DFT results

Task: estimate the DFT-r2SCAN result for Nb in Im-3m ((110)[001] shear loading, all other σij = 0) (remark: the structure may change to another form before the highest stress; past the first instability in r2SCAN).
Answer: Nb–Nb distance for the most elongated Nb–Nb neighbor pair under 35% shear strain 3.468 Å, Nb–Nb distance for the most elongated Nb–Nb neighbor pair under 38.5% shear strain 3.545 Å, Nb–Nb distance for the most elongated Nb–Nb neighbor pair under 40.2% shear strain 3.584 Å and Nb–Nb distance for the most elongated Nb–Nb neighbor pair under 42% shear strain 3.624 Å